r2SCAN+rVV10 predicts that Ca3Mg2Te5 [#194] has a total magnetic moment per atom of 0.0 μB per atom.
hybrid DFT (HSE06) predicts that Cd3SeS2 [#71] has a theoretical band gap of 0.7 eV.